Simulation summary

| Compound | Space group | Functional | Result |
|---|---|---|---|
| Ta2W4CN5 | No. 8 | r²SCAN | average bond length from N to its 6 closest atoms 2.207 angstrom; average bond length from C to its 6 closest atoms 2.210 angstrom |
| Nb4AsN3 | No. 5 | r²SCAN | average bond length from N to its 6 closest atoms 2.326 angstrom; average bond length from As to its 6 closest atoms 2.438 angstrom |
| Nb4TaC2N3 | Pm | PBE | average bond length from N to its 6 closest atoms 2.245 angstrom; average bond length from C to its 6 closest atoms 2.244 angstrom |
| TaVCN | Cm | PBE | average bond length from N to its 6 closest atoms 2.182 angstrom; average bond length from C to its 6 closest atoms 2.180 angstrom |